NiSbAs [Pmn21] | r2SCAN | net spin moment: 0.0 μB/atom
KSrP [P-62m] | r2SCAN | net spin moment: 0.0 μB/atom
NaLi2BN2 [I4mm] | r2SCAN | net spin moment: 0.0 μB/atom
RbAsSe2 [Cc] | r2SCAN+rVV10 | net spin moment: 0.0 μB/atom
TiSb2O6 [P3] | r2SCAN+rVV10 | net spin moment: 0.0 μB/atom
CsCeIO6 [P312] | r2SCAN+rVV10 | net spin moment: 0.0 μB/atom
Cs2Mo3O9(SeO3) [P6_3] | r2SCAN | net spin moment: 0.0 μB/atom
Ba2SrSi [I-4] | r2SCAN | net spin moment: 0.4 μB/atom